r2SCAN+U predicts that CoAsO₄ [I4₁md] (T = 300 K) has a third-order anharmonic force in classically sampled thermal configurations as a percent of the harmonic force of 10, a percentage contribution of four-phonon processes to the scattering of heat-carrying phonons of 6 and a coherence contribution to lattice thermal conductivity in percent of 1.